* Zr substitution at W paired with a neighbouring H adatom, free-standing 2D 2H-WS2: HSE06 (remark: the same atoms are lower as another defect; such sites, shapes and spins missed their lab check) d_min(Zr–S) in charge state 0 2.50 Å, Zr Bader charge, charge state 0 1.88 e, d_min(H–S) in charge state 0 1.35 Å, vertical height of H above the outermost atomic layer of the monolayer, charge state 0 1.25 Å, H Bader charge, charge state 0 0.08 e, net spin polarization N_↑ − N_↓ in the -1 charge state 0.0 Bohr magnetons
* zinc-blende CdS [F-43m], Zr on Cd's site: r2SCAN nearest-neighbour distance dNN of Zr (neighbour: S), charge +1 2.49 Å, off-center displacement of Zr (charge state +1) 0.05 Å